Computed values

Compound; Space group; Case; Theory; Remark; Result
monoclinic HfO2; -; pair made of Ba on the Hf site and N on the O site, charge state -1, 3-fold coordinated O site, C1 symmetry; RPBE at r2SCAN's lattice; -; N-O bond distance at the defect site 1.511 Å
gaseous Mo(NtBu)(OH); -; name: (tert-butylimido)(hydroxo)molybdenum; ωB97M-V//ωB97X-D3(BJ); not checked against measurements; "vertical ionization energy 7.39 eV; AIE 6.98 eV; vertical electron affinity EA_v 0.89 eV; adiabatic electron affinity Eea 0.97 eV; vertical detachment energy of the anion 0.98 eV"
Si44N62H26 supercell representing amorphous SiN:H with 20 at% H; -; reaction Si-H + NH3 → Si-NH2 + H2 of one molecule with one Si-H bond, evaluated at one typical 1.48 Å bond, with the attacked Si centre forming one Si–H bond (1.48 Å) and three Si–N bonds (1.71, 1.75, 1.75 Å), and the displaced H linked to 1 Si; PBE0-D3(BJ) on r2SCAN+rVV10 geometries; "the glass is a bond-switching model; the highest of 2 saddles"; calculated electronic gap of the cell at k = 0 in the transition state (TS) 5.24 eV
Cu; Fm-3m, no. 225; diffusion of interstitial C, CH4 and H2 partial pressures of 1 bar each, dilute-solution approximation, compound formation neglected; r2SCAN + harmonic transition-state theory; this method missed its lab check on diffusivities; "log10 P (permeability in atoms/m/s, T = 100 °C) -34.9; log10 P (permeability in atoms/m/s, T = 400 °C) -6.6; log10 P (permeability in atoms/m/s, T = 800 °C) 6.7"
transition state for the protolysis reaction MoCl4 + HN(CH3)2 → Mo(N(CH3)2)Cl3 + HCl in the gas phase; -; via the spin-triplet route; ωB97X-D3(BJ); -; "magnitude of the imaginary vibrational frequency 234 cm^-1; Hirshfeld charge of the first reactant fragment -0.10 e; fragment spin population of reactant 1 1.90"
Si(100)-(2×1), with one OH and one H on each dimer, and every OH on the same side of the row; -; band of the antisymmetric deformation of CH3 bonded to Si (6 modes per cell) at the reacting site after the step O-H* + SiMe3(NMe2) → O-SiMe3* + HNMe2, 1.2 nm² cell; GGA-PBEsol; "not checked against measurements; the product may have lower forms"; surface-normal component of the infrared intensity per cell 6.2 km/mol
isolated H⁰–Ag⁰ atom pair; -; most stable electronic state found within the spin-unrestricted approach; scalar-relativistic r2SCAN; -; "total spin squared ⟨S²⟩ at an interatomic distance of 0.6 Å 0.00; total spin squared ⟨S²⟩ at an interatomic distance of 0.7 Å 0.00; total spin squared ⟨S²⟩ at an interatomic distance of 0.8 Å 0.00; total spin squared ⟨S²⟩ at an interatomic distance of 0.9 Å 0.00; total spin squared ⟨S²⟩ at an interatomic distance of 1 Å 0.00; total spin squared ⟨S²⟩ at an interatomic distance of 1.1 Å 0.00"
isolated Rb⁰–Ag⁰ atom pair; -; lowest electronic state found, relative to the separated-atom limit; scalar-relativistic ωB97M-V; not checked against measurements; "interaction potential at an internuclear distance of 1.3 Å 53.84 eV; interaction potential at an internuclear distance of 1.4 Å 35.67 eV; interaction potential at an internuclear distance of 1.5 Å 23.69 eV; interaction potential at an internuclear distance of 1.6 Å 15.73 eV; interaction potential at an internuclear distance of 1.8 Å 6.826 eV; interaction potential at an internuclear distance of 2 Å 2.693 eV"
amorphous In-Ga-O with In:Ga = 1:5; -; Ga atom (bonded to 4 O at 1.82 to 1.87 Å) (the higher in coupling of 2 such), melt-quench model no. 2, without defects; LAK on r2SCAN geometries; "such values missed their lab check; a learned potential made the glass"; C_Q(⁷¹Ga) 21.3 MHz
atomic F adsorbed on α-cristobalite SiO2(101) with 4.9 Si-H per nm²; -; coverage of 0.61 nm⁻²; ωB97M-V//r2SCAN+rVV10; "not checked against measurements; at best metastable, as a reacted form is lower in r2SCAN+rVV10; a bond of the surface opens"; "E_slab+ads − E_slab − E_ads,free -0.73 eV; binding energy relative to ½ F2 (negative = more stable than ½ F2) 0.09 eV"
the gas-phase ion-pair formation e⁻ + BMe(OMe)2 → B(OMe)2⁺ + CH3⁻ + e⁻; -; -; r2SCAN-D4//ωB97X-D3(BJ); not checked against measurements; thermochemical reaction threshold ΔE(0 K) 10.49 eV
isolated Ni⁰–Sb⁰ atom pair; -; lowest electronic state found, relative to the separated-atom limit; scalar-relativistic CCSD(T); not checked against measurements; "interaction potential at an internuclear distance of 0.7 Å 661.9 eV; interaction potential at an internuclear distance of 0.8 Å 405.8 eV; interaction potential at an internuclear distance of 0.9 Å 255.6 eV; interaction potential at an internuclear distance of 1 Å 159.9 eV; interaction potential at an internuclear distance of 1.1 Å 98.97 eV; interaction potential at an internuclear distance of 1.2 Å 61.44 eV"
gas-phase dissociative ionization e⁻ + CuCp(OH) → Cu(OH) + Cp⁺ + 2 e⁻; -; -; B2GP-PLYP-D3(BJ)//ωB97X-D3(BJ); "not checked against measurements; the double hybrid and the other functionals disagree"; thermochemical reaction threshold ΔE(0 K) 9.59 eV
gaseous SnI⁺; -; singlet, cation of: tin monoiodide; ωB97X-D3(BJ); -; "Sn Hirshfeld charge 0.85 e; I Hirshfeld charge 0.15 e"
H impurity at the Ru(0001)/Ti(0001) CSL interface; -; one solute atom per 1.01 nm², with Ti strained 2.2% and 2.2% to fit a 16:13 surface-cell match at 13.9° rotation; r²SCAN; "not checked against measurements; an idealized interface, with no sites tried inside the Ti; the conductor would break within itself first"; ΔEFS of an interstitial solute, bulk Ru site to Ru fracture surface (negative if bound) -0.96 eV
SnO2 (tetragonal, P42/mnm) with 1.04% F occupancy of the O site (5.7×10²⁰ cm⁻³); -; periodically repeated neutral dopants, lattice constants fixed at the undoped r2SCAN values, no SOC; LAK on r2SCAN geometries; not checked against measurements; "penetration of the Fermi level into the rigid conduction band of the undoped host filled with as many electrons 0.861 eV; rigid-band DOS at EF of the host at the same n-type carrier concentration 1.2e+21 per eV per cm³"
BaZn2Si2; I4/mmm; r2SCAN structure; HSE06 + Boltzmann transport with a constant mean free path; not checked against measurements; "three-axis-averaged transverse orbital Δρ/ρ(0) at Bℓ = 100 T nm (ℓ the mean free path) 3.7 %; three-axis-averaged transverse orbital Δρ/ρ(0) at Bℓ = 1000 T nm (ℓ the mean free path) 75 %; longitudinal orbital MR (three-axis average, field × mean free path = 100 T nm) 2.1 %; longitudinal orbital MR (three-axis average, field × mean free path = 1000 T nm) 25 %"
H-terminated 4H-SiC(0001) (one H per surface Si atom); -; etch step (*C)3SiF + HF(g) + H2O(g) → (*C)2SiF2 + *CH + H2O(g) (HF breaking the Si-C back bond, with H2O as the proton's relay), simulation cell of 0.98 nm²; RPBE//r2SCAN+rVV10; "r2SCAN+rVV10 missed its lab check on barriers; on the hexagonally stacked one of this polytype's two terraces; the saddle covers only part of the step"; "forward barrier from the adsorbed state 3.55 eV; transition state energy ETS referenced to the free reactants 3.19 eV; reverse barrier from the adsorbed products 1.78 eV; max(E_later − E_earlier) over all pairs of states on the reaction pathway, desorption included 3.65 eV"
the gas-phase dissociative electron attachment e⁻ + ZnMe(O2CH) → ZnMe⁻ + O2CH; -; -; r2SCAN-D4//ωB97X-D3(BJ); not checked against measurements; thermochemical reaction threshold ΔE(0 K) 3.59 eV
O-covered Al(111) at a coverage of 21.8 O atoms/nm², starting from the clean surface; -; surface area of 0.83 nm² per cell; rev-vdW-DF2//r2SCAN+rVV10; "a rebuilt layer, which a real surface needn't reach; r2SCAN+rVV10 missed its lab check on level shifts"; "work function Φ 4.70 eV; Φ(modified) − Φ(unmodified) 0.46 eV"
reaction B2* → 2 B* on Si-terminated C54-TiSi2(111); -; -; optB88-vdW//rev-vdW-DF2; "not checked against measurements; the surface itself rearranges"; reaction energy at infinite separation of the adsorbed species 0.17 eV
the aqueous cleavage of the Si-C bond of SiF3-CH2SiH3 (a cluster model of SiC or SiCO) by HF; -; 3 further explicit waters, etchant at 1 mol/L, associative path; ωB97M-V/C-PCM//B3LYP-D4; this method missed its lab check; "overall free-energy barrier ΔG‡ (25 °C, largest climb from the reactants or any earlier minimum) 147.7 kJ mol⁻¹; log₁₀(k_TST/s⁻¹) per bond (25 °C, [etchant] = 1 M) -13.1"
splitting of an adsorbed N2 molecule into 2 N adatoms on Co(0001); -; -; rev-vdW-DF2; not checked against measurements; reaction energy at infinite separation of the adsorbed species -0.59 eV
InP; F-43m, no. 216; periodically ordered alloy containing 1 S_P per 8 P lattice sites, F-43m In8P7S cell, zero net charge, (111)[11-2] shear deformation with all other strains free to relax; r²SCAN; -; "Cauchy shear stress τ under 21% shear deformation 2.25 GPa; Cauchy shear stress τ under 24.5% shear deformation 2.47 GPa; Cauchy shear stress τ under 28% shear deformation 2.66 GPa; Cauchy shear stress τ under 31.5% shear deformation 2.82 GPa; Cauchy shear stress τ under 35% shear deformation 2.96 GPa; Cauchy shear stress τ under 38.5% shear deformation 3.06 GPa"
Al2O3; R-3c, no. 167; corundum lattice, stretched along [10-11] with full lateral and shear relaxation; r²SCAN; -; "lateral strain ε_lat parallel to [-12-10] at 13.9% axial extension 0.4 %; lateral strain ε_lat parallel to [-12-10] at 15% axial extension 0.7 %; lateral strain ε_lat parallel to [-12-10] at 16.2% axial extension 1.0 %; lateral strain ε_lat parallel to [-12-10] at 17.5% axial extension 1.4 %"
HfZrO4; Pc, no. 7; vacant O site, ferroelectric orthorhombic phase with alternating (001) planes of Hf and Zr, q = +1, S = 1/2, at the O site neighboring 1 Hf and 2 Zr at 2.11 Å on average, near-C1 symmetry; HSE; -; "spin population summed over all Hf atoms 0.20 electrons; spin population summed over all O atoms 0.36 electrons; spin population summed over all Zr atoms 0.44 electrons"
zinc blende Al0.67Sc0.33N with Y on 2.08% of the cation sites; -; stress-free, one quasi-random Al31Sc16YN48 cell; r2SCAN+rVV10; -; "effective coordination number of N 3.8; mean bond length of nitrogen atoms 1.956 Å"
bare TiN (100) substrate; -; Ru atom (bonded to 6 C, and to N of the surface) of intact adsorbed (benzene)(1,3-cyclohexadiene)ruthenium, surface coverage 0.86 nm⁻²; r2SCAN+rVV10; partly dissociated, with a bond stretched by over 18%; "shortest Ru–C bond 2.15 Å; longest Ru-C bond distance 2.38 Å; Ru(adsorbate)-N(surface) bond distance 2.07 Å; height above the topmost non-hydrogen atom of the adsorbate-free surface 2.0 Å"
SrCu2Si2; I4/mmm, no. 139; (111) single crystal, in-plane transport perpendicular to [1-10], fully diffuse surface scattering (p = 0); r2SCAN + a Boltzmann size-effect model; "not checked against measurements; its bulk resistivity comes from a calculation that missed its lab check"; "ρ_film (5 nm, 295 K) 16.8 μΩ-cm; ρ_film (10 nm, 295 K) 12.6 μΩ-cm; ρ_film (20 nm, 295 K) 10.2 μΩ-cm"
isolated Co⁰–Ag⁰ atom pair; -; lowest-energy state found, μ > 0 for Ag(δ+) polarity; scalar-relativistic r2SCAN; -; electric dipole moment at an internuclear distance of 2.2 Å -0.45 D
gas-phase reaction Al(CH3CH(CH3)O)(CH3)2 + Si(NH2)4 → Al(NHSi(NH2)3)(CH3)2 + CH3CH(CH3)OH; -; "second reactant: a molecular model of an amino group; surface modeled: silicon nitride"; PW6B95-D3(BJ)//ωB97X-D3(BJ); "not checked against measurements; the new group bends back onto the metal, which a surface may not allow"; enthalpy change from reactants to products at 298 K -16.3 kJ mol⁻¹
CuAl; C2/m; jump of one host Cu atom into a neighboring Cu vacancy, 2.63 Å jump with fractional vector -0.15, 0, -0.47, from the 4i Cu site whose nearest neighbor is Al at 2.38 Å to the 4i Cu site whose nearest neighbor is Al at 2.49 Å, cell with β = 125°; r2SCAN + a wind-force scattering model; this method missed its lab check; electron-wind parameter K = ρZ_wind for I ∥ jump vector, counted negative when the wind drives the atom along the electron flow -88 μΩ-cm